| formula | space group | system | theory | remark | result |
|---|---|---|---|---|---|
| WC | P-6m2 | vacancy-assisted K migration, substitutional on the W site, paired with V_W | RPBE on r2SCAN geometries | not checked against measurements; activation energies built on it missed their lab check | migration energy in the (001) plane 4.71 eV; upper bound on the migration barrier for three-dimensional diffusion 4.71 eV; E_saddle,max (solute hops) − E_min (solute–vacancy pair) 1.68 eV |
| Re | P6_3/mmc | vacancy-assisted vanadium migration, substitutional on the Re site, paired with V_Re | r²SCAN | not checked against measurements | barrier to long-range 3D migration 1.46 eV; E_saddle,max (solute hops) − E_min (solute–vacancy pair) 0.56 eV; impurity–vacancy binding energy (positive if attractive) 0.14 eV |
| NbSi2 | P6_222 | vacancy-assisted Y migration, substitutional on the Nb site, paired with V_Nb | RPBE on r2SCAN geometries | not checked against measurements; an upper bound; activation energies built on it missed their lab check | migration energy along [001] 4.52 eV; upper bound on the migration barrier for three-dimensional diffusion 4.74 eV; E_saddle,max (solute hops) − E_min (solute–vacancy pair) 3.98 eV |
| ZrSi2 | Cmcm | Li migration by the vacancy mechanism, on Si's site, paired with a vacancy of Si, axes c < a < b | optB86b-vdW on r2SCAN geometries | not checked against measurements; activation energies built on it missed their lab check | migration energy along [001] 1.05 eV; upper bound on the migration barrier within the (010) plane 1.12 eV; upper bound on the migration barrier for three-dimensional diffusion 1.80 eV; E_saddle,max (solute hops) − E_min (solute–vacancy pair) 0.90 eV |
| diffusion of the pair of substitutional Si and a vacancy on Ti sites along the Σ13 (510)[001] symmetric tilt grain boundary in rock-salt TiN | - | - | r²SCAN | not checked against measurements | migration energy along [1-50] 3.91 eV |
| Ta2N | P-31m | La migration by the vacancy mechanism, on Ta's site, paired with a vacancy of Ta | PBEsol on r2SCAN geometries | not checked against measurements; activation energies built on it missed their lab check | migration energy in the (001) plane 4.37 eV; upper bound on the migration barrier for three-dimensional diffusion 4.70 eV; E_saddle,max (solute hops) − E_min (solute–vacancy pair) 4.37 eV |
| Ti2CN | I41/amd | Nb migration by the vacancy mechanism, an ordered alloy, on Ti's site, paired with a vacancy of Ti | optB86b-vdW on r2SCAN geometries | not checked against measurements; activation energies built on it missed their lab check | migration energy along [100] 4.69 eV; upper bound on the migration barrier for three-dimensional diffusion 5.35 eV; E_saddle,max (solute hops) − E_min (solute–vacancy pair) 4.69 eV |
| MoP | P-6m2 | Be_i diffusion | r²SCAN | not checked against measurements | migration energy along [001] 2.08 eV; upper bound on the migration barrier for three-dimensional diffusion 3.50 eV; transition-state solution energy of Be, highest saddle, vs. elemental bulk Be 3.33 eV |
| Nb4N3 | I4/mmm | vacancy-assisted In migration, substitutional on the Nb site, paired with V_Nb | optB86b-vdW on r2SCAN geometries | not checked against measurements; activation energies built on it missed their lab check | migration energy in the (001) plane 3.90 eV; upper bound on the migration barrier for three-dimensional diffusion 4.29 eV; E_saddle,max (solute hops) − E_min (solute–vacancy pair) 2.77 eV |
| bcc Ta | - | vacancy-assisted diffusion of substitutional In on Ta sites, path: the lowest for long-range travel | PBEsol | - | diffusion barrier 0.95 eV |
| diffusion of the pair of substitutional P and a vacancy on Al sites along the Σ5 (310)[001] symmetric tilt grain boundary in L12 Al3Sc | - | - | RPBE | not checked against measurements | migration energy along [001] 1.62 eV; migration energy along [1-30] 1.77 eV; lowest activation energy for migration along the boundary minus that in the bulk 0.54 eV; migration barrier in the easiest direction minus the bulk's, plus the segregation energy -1.27 eV |
| Si adatom on the Si/W-terminated (103) surface of C11b WSi2 | - | unreconstructed | PBEsol | the same calculation in r2SCAN missed its lab check on pure metals' adatoms; this ideal face wouldn't be stable in equilibrium | migration energy along [010] 0.40 eV; diffusion barrier along [010] measured from the lowest-energy metastable state on the pathway 0.12 eV; barrier height for migration crosswise to [010] 0.91 eV; diffusion barrier across [010] measured from the lowest-energy metastable state on the pathway 0.88 eV |